DFT results

1. alpha-CaF2, Pd at an interstitial site: DFT (r2SCAN) (remark: this charge state isn't settled) distance from the Pd atom to its nearest neighbour, F (charge +3) 2.18 Å